Within DFT-PBEsol, Hf2Ti4CN5 (P3m1) is found to have an atomic volume of 10.1 Å^3/atom. Sn2Se3 (R-3m, No. 166) was studied in r2SCAN+rVV10, where its calculated bandgap energy equals 0.00 eV. Sn3GeO8 (R-3, No. 148) was studied in DFT-HSE06, where its ρ_calc equals 7.458 g/cm^3, its nearest-neighbor distance averaged over all atoms equals 1.963 Å, its lattice parameter a equals 6.981 Å, its c-axis length equals 8.810 Å, its Sn–neighbour distance averaged over the 6 closest atoms equals 2.078 Å and its Ge–neighbour distance averaged over the 6 closest atoms equals 1.922 Å. Within DFT-PBEsol, Al2MgGeO6 (R3, No. 146) is found to have an atomic volume of 9.1 Å^3/atom. GeSi9C2 (Pmm2, No. 25) was studied in GFN1-xTB (tight binding), where its atomic volume equals 17.9 Å^3/atom. Within rVV10, GaMoOCl4 (C2, No. 5) (remark: doubtful) is found to have a me* of 1.85 mₑ. BiSb3O8 (C2, No. 5) ((001)-plane biaxial strain: +3%, cell clamped out of plane) was studied in B3LYP, where its calculated bandgap energy equals 3.84 eV. Within DFT-HSE06, Ba2Sr2Cu (P4/mmm) is found to have a calculated bandgap energy of 0.00 eV. Al5Ga2P7 (Imm2, No. 44) was studied in DFT-PBEsol (remark: doubtful), where its me* equals 0.33 mₑ. Within HISS+SOC, SnMo3S7Te (P3m1, No. 156) (uniaxial [1-100] strain of +1%, laterally clamped) is found to have a N(E) within ~0.4 eV of EF of 0.058 states/eV per atom. Ir3Ru (Cmmm, No. 65) was studied in r2SCAN+SOC, where its atomic volume equals 14.0 Å^3/atom. ZrSi2 (Cmcm, No. 63) was studied in DFT-r2SCAN, where its wavenumber of the lowest-lying optical phonon at the Brillouin zone centre (negative if imaginary) equals 154.8 cm⁻¹.